splitting of surface-bound CH$_2$CNH into surface-bound CH$_2$CN and one hydrogen adatom on the nickel/silicon-terminated (010) face of NiSi (b the shortest axis, c the longest)
functional: r2SCAN+rVV10//rev-vdW-DF2
remark: the same calculation in rev-vdW-DF2 missed its lab check
activation barrier relative to the adsorbed reactant: 1.53 eV
E$_{TS}$ − E(gas-phase reactant): -1.73 eV

W at the Σ11 (332)[1-10] symmetric tilt grain boundary in fcc Cu, substituting for Cu, 0.83 solute atoms per nm²
functional: r²SCAN
d$_{min}$(W-Cu): 2.54 Å
W solute Bader net charge: 0.59 e
expansion normal to the boundary relative to the clean boundary: 0.02 Å

amorphous In-Zn oxide (In:Zn = 5:1), O atom (bonded to 3 In and 1 Zn; 2.87 Å from the defect) at interstitial H (charge -1; as H on metal; nearest metals In at 1.9 Å, In at 2.0 Å, In at 2.8 Å, Zn at 3.0 Å and In at 3.2 Å)
functional: r²SCAN
remark: such values missed their lab check; a learned potential made the glass; usually not the lowest form at this charge; includes a lasting rearrangement of the glass
¹⁷O C_Q: -1.36 MHz
η (EFG): 0.49

m-phase ZrO$_2$ (P21/c) containing yttrium at 12.5% and tungsten at 6.25% of all cations, zero stress, one Zr$_{26}$Y$_4$W$_2$O$_{64}$ special quasirandom structure (SQS)
functional: r²SCAN
remark: not checked against measurements
E − E_Pca2_1: -40.3 meV per formula unit

3C-SiC, Al$_{\mathrm{Si}}$–C$_{\mathrm{Si}}$ center, 3C polytype, charge 0, spin 1/2, about Cs symmetry, nucleus: C with 4 Si at 1.88 to 1.89 Å, 2.98 Å from the atom with the most spin, mean of 2 alike
functional: HSE06
¹³C hyperfine tensor eigenvalue with the smallest absolute value: 3.11 MHz
A(¹³C) principal value (second largest in magnitude): 3.32 MHz
¹³C hyperfine principal value A$_{zz}$ (largest in magnitude): 20.9 MHz
core spin-polarisation contribution to the ¹³C Fermi contact term: -6.48 MHz

amorphous mixed oxide of indium, gallium and zinc in the atomic proportions 3:2:1, O atom (bonded to 3 Ga; 2.68 Å from the defect) at interstitial H (charge -1; as H on metal; nearest metals In at 1.8 Å, Ga at 1.9 Å, Ga at 2.3 Å, In at 2.6 Å and Ga at 3.7 Å)
functional: LAK on r2SCAN geometries
remark: such values missed their lab check; a learned potential made the glass; usually not the lowest form at this charge; includes a lasting rearrangement of the glass
¹⁷O C_Q: 5.16 MHz

Ga$_2$O$_3$ with an amorphous structure, O atom (bonded to 2 Ga; 3.52 Å from the defect) at an O vacancy (charge 0; the missing O was bonded to 3 Ga; nearest metals Ga at 2.1 Å, Ga at 2.1 Å, Ga at 2.3 Å, Ga at 3.0 Å and Ga at 3.2 Å)
functional: r²SCAN
remark: such values missed their lab check; a learned potential made the glass
¹⁷O C_Q: -6.00 MHz
η (EFG): 0.84

amorphous InGaZnO4 (cooled at 3 K/ps), O atom (neighbours Ga at 1.93 Å (which has 4 O), In at 2.11 Å (5 O), In at 2.20 Å (5 O)), defect-free, quenched sample 6, 1 eV broadening, energy scale calibrated to ZnO's measured peak
functional: LAK with a full core hole on r2SCAN geometries
remark: not checked against measurements; a learned potential made the glass
cross section at the 1st of 5 maxima in the O K-edge NEXAFS spectrum: 0.74 Mb
maximum cross-section σ$_{max}$ of O K-edge absorption peak 2 of 5: 0.68 Mb
O K-edge absorption cross section at the 3rd of 5 peaks: 0.84 Mb
O K-edge XAS peak cross-section (peak 4 of 5): 0.71 Mb
O K-edge XAS peak cross-section (peak 5 of 5): 0.38 Mb

zinc-blende AlP (space group F$\bar{4}$3m, no. 216), Ni$_{\mathrm{i}}$ defect, charge-neutral
functional: HSE06
Ni–P distance to the 4 nearest P neighbors: 2.39 Å
Ni–Al distance to the 6 nearest Al neighbors: 2.73 Å

C on O's site with added H near the interface of amorphous SiO2 on β-Ga2O3(-201), 3.2 Å into the β-Ga2O3 from interface 1
functional: HISS
remark: one site in one model; not checked against measurements
dissociation energy for release of a free H atom, defect charge q = +1 in both initial and final states: 3.70 eV
dissociation energy for release of a free H atom, defect charge q = 0 in both initial and final states: 3.32 eV

amorphous In-Ga mixed oxide with a molar In-to-Ga ratio of 1:2, O atom (bonded to 1 In and 2 Ga at 1.80 to 2.05 Å), melt-quench model no. 8, without defects
functional: r²SCAN
remark: such values missed their lab check; a learned potential made the glass
¹⁷O C_Q: 5.47 MHz
η (EFG): 0.56

amorphous In-Zn oxide (In:Zn = 1:2), In atom (bonded to 4 O and 2 H; to 5 O without the defect; 2.00 Å from the defect) at an O vacancy holding two H (charge 0; as two H on metals; the missing O was bonded to 2 In and 2 Zn; nearest metals Zn at 1.9 Å, In at 2.4 Å, Zn at 2.6 Å, In at 2.8 Å and Zn at 3.0 Å)
functional: r²SCAN
remark: not checked against measurements; a learned potential made the glass; with the core hole its sign may differ
initial-state indium 1s core-electron binding energy minus its mean value in the film without defects: -0.06 eV
ΔE$_B$(In 1s, initial state) with respect to the same site in the defect-free cell: 0.06 eV

SiH2I2 adsorbed on Si-terminated CoSi2(111) precovered with 2.7 Me-amd per nm², 1.49 nm² cell, Me-amd: N,N'-dimethylacetamidinate
functional: RPBE//rev-vdW-DF2
remark: the same calculation in rev-vdW-DF2 missed its lab check on clean surfaces; the layer has a lower arrangement that the search missed
adsorption energy E$_{ads}$ (negative = bound): 0.40 eV

amorphous In-Ga-Zn oxide (In:Ga:Zn = 1:4:1), In atom (bonded to 5 O; 3.10 Å from the defect) at interstitial H (charge -1; as a hydroxyl; nearest metals Ga at 2.4 Å, Ga at 2.5 Å, Ga at 2.6 Å, Ga at 3.0 Å and In at 3.1 Å)
functional: r²SCAN
remark: such values missed their lab check, which had only other elements; a learned potential made the glass; metals trap two of the electrons, and in HSE06 such forms are almost never as stable as charge +1; the sign means little, as η is near 1
¹¹⁵In C_Q: -137 MHz
η (EFG): 0.90

beryllium- and germanium-codoped wurtzite GaN, with 25% and 25% of cation sites occupied, respectively, zero stress, one Ga$_{24}$Be$_{12}$Ge$_{12}$N$_{48}$ special quasirandom structure (SQS)
functional: r2SCAN+rVV10
mass density: 5.588 g/cc
effective polar optical phonon frequency in the plane normal to c: 566 cm-1
ω$_{eff}$,∥ of the polar phonons (∥ c): 551 cm-1

clean Si0.75Ge0.25(001)-2×1, band of the symmetric P-H stretch of PH2 bonded to Si (one mode per cell) at the reacting site after the step PH3(g) → PH2* + H* (at the two atoms of one dimer (bare Si and bare Si)), 2.4 nm² cell
functional: rev-vdW-DF2
remark: not checked against measurements; the product may have lower forms
IR intensity per cell with the field normal to the surface: 0.3 km/mol

low-cristobalite SiO$_2$(101) carrying 4.9 single (Q³) SiOH groups per 100 Å², reaction O-H* + O-SiH2(NEt2)* → (O)2SiH2* + HNEt2 (later ligand exchange; following O-H* + SiH2(NEt2)2 → O-SiH2(NEt2)* + HNEt2; the grafted Si is bonded to one O of the surface), simulation cell of area 1.63 nm²
functional: HSE06-D3(BJ)//r2SCAN+rVV10
calculated energy gap of the unreacted thin slab including surface states: 6.03 eV
top of the slab's occupied states referenced to vacuum before the step: -6.90 eV
vacuum-referenced LUMO level of the slab prior to the reaction: -0.88 eV
calculated thin-slab band gap including surface states after the reaction and removal of any gaseous product: 7.49 eV
highest occupied orbital energy E$_{HOMO}$ of the reacted slab (vacuum level at zero, any gaseous product desorbed): -8.78 eV
slab LUMO energy relative to vacuum after the reaction step (any gaseous product removed): -1.29 eV

Y at the Σ17 (530)[001] symmetric tilt boundary in bcc Mo, area per solute atom of 0.87 nm²
functional: PBEsol
remark: only its sign in r2SCAN was checked against measurements
Rice-Wang embrittlement energy per solute atom, signed negative for embrittlers and positive for cohesion enhancers, solute not redistributed after cleavage: -1.21 eV

monoclinic HfO$_2$, Nb$_{\mathrm{Hf}}$–V$_{\mathrm{O}}$ center, S = 1/2 center of charge -2 and roughly C1 symmetry, on the O site coordinated by 4 Hf at 2.20 Å on average
functional: HSE06
integrated spin density summed over all Hf sites: -0.01 electrons
integrated spin density summed over all Nb sites: 0.82 electrons
integrated spin density summed over all O sites: 0.19 electrons

zinc-blende CdTe, In$_{\mathrm{Cd}}$ defect
functional: r2SCAN+rVV10 with HSE06 band edges
remark: this method missed its lab check
highest stable charge state: 1 e
lowest stable defect charge state: 0.00 e

Cl-covered Si(110), neutral Bi atom on Si's site, 1.25 nm² cell
functional: rev-vdW-DF2//r2SCAN+rVV10
remark: r2SCAN+rVV10 missed its lab check; includes the strain of a crowded layer
E(top layer) − E(layer 6): -0.32 eV
E$_{seg}$(6→2), negative = favourable: -0.12 eV
segregation energy from the 6th to the 3rd atomic layer, negative if favorable: -0.03 eV
segregation energy from layer 6 to layer 4, negative if favorable: -0.06 eV
segregation energy from the sixth atomic layer to the top atomic layer, with that site's Cl released to the gas as ½ Cl$_2$ (negative if favourable): -0.26 eV

Ge•(O₂Ge) dangling bond near the Ge(001)/GeO$_2$ boundary in interface model 2, 1.1 Å into the amorphous GeO2 from interface 1, total charge 0, reaction: Ge-H + H2O → Ge-OH + H2
functional: HISS
remark: one path at one site in one model; an end point may not be fully relaxed; more than one step, with one saddle converged; not checked against measurements
transition-state energy relative to the isolated neutral passivated site and gas-phase H$_2$O: 1.55 eV

wurtzite BeO with Mg on 4.17% of the cation sites, stress-free, one quasi-random Be46Mg2O48 cell, uniform polarization reversal through the layered hexagonal structure
functional: HSE06 on r2SCAN+rVV10 geometries
remark: not checked against measurements
activation barrier for ferroelectric switching: 259.3 meV per formula unit

theta-TaN(0001) terminated by Ta, ordered monolayer of the phosphonic acid C4H11O3P (R-PO(OH)2 → RPO3H* + ½ H2, R = butyl), Γ = 3.36 molecules nm⁻², 1/cell
functional: r2SCAN+rVV10 on rev-vdW-DF2 geometries
remark: not checked against measurements
work function of the bare surface: 5.24 eV

amorphous Ga-Zn mixed oxide with a molar Ga-to-Zn ratio of 1:1, O atom (bonded to 1 Ga and 3 Zn; 3.36 Å from the defect) at an O vacancy (charge +2; the missing O was bonded to 1 Ga and 2 Zn; nearest metals Zn at 1.9 Å, Ga at 2.4 Å, Zn at 2.4 Å, Ga at 2.7 Å and Zn at 2.8 Å)
functional: LAK on r2SCAN geometries
remark: such values missed their lab check; a learned potential made the glass
¹⁷O C_Q: -1.24 MHz

hydrogen interstitial near the heterointerface of an amorphous ZrO$_2$ film on amorphous Al$_2$O$_3$, site in a-ZrO$_2$ at 1.9 Å from interface no. 2, bound to 1 O in the +1 state and to 2 Zr in the -1 state
functional: HSE06
remark: one site in one model; this method missed its lab check
+1/-1 CTL referenced to the VBM of amorphous ZrO$_2$: 3.96 eV
thermodynamic transition level (+1/-1), energy below the conduction band minimum of amorphous ZrO$_2$: 1.10 eV
+1/-1 CTL referenced to the VBM of amorphous Al$_2$O$_3$: 3.57 eV
thermodynamic transition level (+1/-1), energy below the conduction band minimum of amorphous Al$_2$O$_3$: 1.87 eV

BiSbTe$_3$ (space group P2/m, no. 10), N$_{\mathrm{Te}}$ defect, ordered alloy, 2n, first shell of 1 Sb plus 2 Bi averaging 3.04 Å
functional: DD-RSH-CAM + a hydrogenic model with r2SCAN's band mass
remark: an unsure finite-size correction; spin-orbit coupling matters here, and is left out; this method missed its lab check
(-1/0) thermodynamic transition level above the valence band edge: 0.00 eV
(-1/0) thermodynamic transition level below the conduction band edge: 0.47 eV

Ge dangling bond backed by Si_2Ge, with added F, in the interface region of SiO$_2$ on a strain-relaxed Si$_{0.5}$Ge$_{0.5}$(001) substrate, 0.5 Å from interface 2 on the Si$_{0.5}$Ge$_{0.5}$ side
functional: HSE06
remark: one site in one model; one charge is only metastable; a lower structure may be missing; this method missed its lab check
thermodynamic charge-state transition energy (+2/0) from the valence band top of Si$_{0.5}$Ge$_{0.5}$: -1.28 eV

amorphous In-Zn mixed oxide with a molar In-to-Zn ratio of 2:1, Zn atom (bonded to 4 O; 3.49 Å from the defect) at an O vacancy (charge +2; the missing O was bonded to 2 In and 1 Zn; nearest metals In at 2.4 Å, Zn at 2.6 Å, In at 2.8 Å, In at 3.0 Å and In at 3.1 Å)
functional: LAK on r2SCAN geometries
remark: such values missed their lab check; a learned potential made the glass
⁶⁷Zn quadrupole coupling C_Q (eQV_zz/h): 24.9 MHz

short-circuited IrO$_2$(100)/Hf$_{0.5}$Zr$_{0.5}$O$_2$(001)/IrO$_2$(100) capacitor with a polar Pca2_1 film and O-terminated electrodes, 8 cation planes thick, ordered alloy, rutile IrO2 strained to fit the film, abrupt single-domain model, polarization counted from cubic fluorite, with 1/2 O removed for each outermost cation at its top interface, polarized away from the top interface, planes counted from the interface that the polarization points away from
functional: r2SCAN+rVV10
remark: not checked against measurements
mean QTAIM charge of the cations in cation plane 7: 2.66 e
mean QTAIM charge of the cations in cation plane 8: 2.62 e

c-BN, Si$_{\mathrm{B}}$–V$_{\mathrm{B}}$ center, charge 0, Cs symmetry, atom: the defect's Si, with 4 N as neighbours
functional: r²SCAN
on-site force constant along the stiffest axis (all other atoms fixed): 56.3 eV/Å²
self-force constant along the middle principal axis with the rest of the lattice frozen: 46.8 eV/Å²
on-site force constant along the softest direction (all other atoms fixed): 38.7 eV/Å²

As-terminated In$_{0.5}$Ga$_{0.5}$As(001) capped with Al$_2$O$_3$, As atom (bonded to 1 As at 2.49 Å, 1 Ga at 2.53 Å and 2 In at 2.67 Å; 2.4 Å from the defect's centre; 6.9 Å into the In0.5Ga0.5As from the interface) at a Ga vacancy (charge +1; 8.4 Å into the In0.5Ga0.5As from the interface) in a stack
functional: r2SCAN ΔSCF on HSE06 geometries
remark: atoms' shifts narrowly missed their lab check; one small model of the interface; the alloy is an ordered stand-in; atoms move off their sites
As 3d core-level shift relative to the mean binding energy inside defect-free In$_{0.5}$Ga$_{0.5}$As: 0.55 eV